DFT results

| Formula | Space group | Theory | ΔH_f [eV/atom] |
|---|---|---|---|
| Cu2TiO4 | No. 74 | r²SCAN+U | -1.77 |
| Y3Sc4Se8 | No. 166 | DFT (r2SCAN) | -1.99 |
| Cu5Te4 | Pmm2 | DFT (r2SCAN) | -0.08 |
| Cs4Cu2Cd5S8 | No. 5 | DFT (r2SCAN) | -0.96 |
| Hf2ZrO6 | No. 12 | r²SCAN0 | -3.77 |
| ZrBeAl | No. 187 | r²SCAN+rVV10 | -0.42 |
| Bi2Ir2O7 | No. 4 | DFT (r2SCAN) | -0.99 |
| BaSrBiZnO6 | F-43m | DFT (r2SCAN) | -1.87 |
| Zn2BiSb3 | P212121 | r²SCAN+rVV10 | 0.00 |
| BaSnS3 | No. 62 | DFT (r2SCAN) | -1.33 |
| Cs3KSn | No. 217 | DFT (r2SCAN) | -0.14 |
| Ti2Nb2In | No. 139 | DFT (r2SCAN) | -0.17 |